crystal & symmetry & case & theory & net spin magnetization integrated over the cell [μB] & highest spin moment of any atom [μB] \\
\hline
monoclinic ordered GaAl$_{0.5}$In$_{0.5}$O$_3$ & Cm & zinc-for-gallium substitution (Zn$_\text{Ga}$) (4-fold site), 1 out of 6 & r²SCAN+D3(BJ) & 1 & 0.241 \\